Simulation summary

## BiSF (P4/nmm)
r2SCAN+rVV10 results
volume: 17.7 Å³/atom

## Hf2Tc3Ir (P63/mmc)
r²SCAN results
volume: 16.6 Å³/atom

## Pr4O5Se (Cm)
r²SCAN results
volume: 18.6 Å³/atom

## Nb3ReCo2 (Fmm2)
r²SCAN results
volume: 14.8 Å³/atom